Calculated properties

Q: What does vdW-DF2 give for O2 on unpassivated, bare Ir(111) (molecular adsorbate, areal density 0.98 nm⁻²)?
A: The shortest bond from adsorbate O to surface Ir is 2.00 Å.